Calculations on C on Si's site near the interface of SiO2 on 4H-SiC(1-100) (2.8 Å into the 4H-SiC from interface 1, at a site bonded to 4 C) with TASK (remark: one site in one model; one charge is only metastable; not converged with the cell's size; the same calculation in HSE06 missed its lab check) yield an Et − Ev (0/-2), 4H-SiC of 3.13 eV and an Et − Ev (-1/-2), 4H-SiC of 3.09 eV.
Calculations on an O vacancy near where Al2O3 meets the (0001) face of 4H-SiC (interface 1 between 4H-SiC (Si face, (0001)) and amorphous Al2O3, 5.9 Å into the Al2O3, 3 Al nearest neighbours) with HISS (remark: one site in one model; a metastable level in HSE06; includes a wider rearrangement of the stack; not converged with the cell's size; the same calculation in HSE06 missed its lab check) yield an Et − Ev (+1/0), 4H-SiC of 1.81 eV.